Simulation summary

| compound | space group | case | theory | remark | ΔE_sub [eV] |
|---|---|---|---|---|---|
| cesium hexafluorobromate(V) | R-3m, rhombohedral | Te substituting for Br (Te_Br), 1 out of 4 | DFT (LDA) | doubtful: it includes the strain energy of another functional's geometry | -3.56 |
| Y4PSe2S | P2/m | Br substituting for S, 1 in 4 | DFT-r2SCAN | - | 2.40 |
| Ti2Ru3Ga | P-3m1 | Ge substituting for Ga, 1 in 6 | TM | doubtful: it includes the strain energy of another functional's geometry | -0.45 |
| Al8PAs5Sb2 | Cm, monoclinic | Mg substituting for Al (Mg_Al) (site 3 of 8), 1 out of 24 | DFT-PBEsol | doubtful | 0.44 |
| hafnium cobalt germanide HfCoGe2 | P4/nmm, tetragonal | W substituting for Hf (W_Hf), 1 out of 8 | DFT-HSE06 | - | 2.64 |
| W4Mo intermetallic | I4/m, tetragonal | vanadium substituting for Mo, 1 out of 5 | rev-vdW-DF2 | doubtful: it includes the strain energy of another functional's geometry | -0.45 |
| zirconium titanium selenide ZrTiSe4 | P2/m, monoclinic | Ge substituting for Se (Ge_Se) (next to 2 Ti and 1 Zr), 1 out of 16 | DFT-r2SCAN | doubtful: it includes the strain energy of another functional's geometry | 3.41 |
| La2Ru3CoGa4 intermetallic | C222, orthorhombic | Ir substituting for Ru (Ir_Ru) (site 2 of 3), 1 out of 9 | DFT-PBEsol | - | -0.88 |
| Zr2TaSe6 | P-1 | As substituting for Se (next to 2 Ta and 1 Zr), 1 in 24 | HSE06+D3(BJ) | doubtful: it includes the strain energy of another functional's geometry | 1.33 |
| GaAl5N4P2 | P3m1 | As substituting for P (next to 4 Al), 1 in 8 | DFT (LDA) | doubtful: it includes the strain energy of another functional's geometry | 0.85 |
| Pt5Se6Te4 | P-1, triclinic | Br substituting for Se (Br_Se) (site 2 of 3), 1 out of 12 | r2SCAN+rVV10 | doubtful: it includes the strain energy of another functional's geometry | 0.38 |
| Hf3ZrN2 | P-3m1 | W substituting for Zr, 1 in 6 | BEEF-vdW | - | 1.55 |
| Ca2MgS3 | P-3m1 | Sb substituting for Mg, 1 in 4 | DFT-HSE06 | doubtful: it includes the strain energy of another functional's geometry | 4.79 |
| Sr3Ag9In2 intermetallic | C2/m, monoclinic | Al substituting for In (Al_In), 1 out of 4 | DFT (LDA) | doubtful: it includes the strain energy of another functional's geometry | 0.18 |
| Sn4S6SeTe | Cm | Ga substituting for Sn (next to 5 S and 1 Te), 1 in 8 | MACE-MPA-0 (machine-learned potential) | - | 0.03 |
| VFe6Ga intermetallic | P4/mmm, tetragonal | Zn substituting for Ga (Zn_Ga), 1 out of 4 | DFT-PBEsol | doubtful | 0.77 |